First-principles data

When breakdown of (CH3)2NNH2* into N(CH3)2* and NH2* on an Ru(0001) surface carrying a preadsorbed F layer of 11.8 atoms per nm² (periodic surface cell of 1.02 square nanometres) is calculated with rev-vdW-DF2 (remark: the barrier may be too high, as the path starts above the reactants' lowest state), the d(N–N) at the saddle point for the bond being cleaved is 2.26 Å, the magnitude of the imaginary vibrational wavenumber at the saddle point, slab kept rigid is 222 cm⁻¹, the total net Bader charge of the adsorbed species in the TS geometry is 0.17 e and the ΔE_ZPE‡ for the forward reaction is -0.08 eV.
When the dissociation of adsorbed N2H4 into 2 adsorbed NH2 on Rh(211) with 2.8 preadsorbed CH2CHCH2 per nm² (periodic surface cell of 1.07 square nanometres) is calculated with rev-vdW-DF2, the d(N–N) at the saddle point for the bond being cleaved is 2.01 Å, the magnitude of the imaginary vibrational wavenumber at the saddle point, slab kept rigid is 267 cm⁻¹, the total net Bader charge of the adsorbed species in the TS geometry is -0.10 e and the ΔE_ZPE‡ for the forward reaction is -0.12 eV.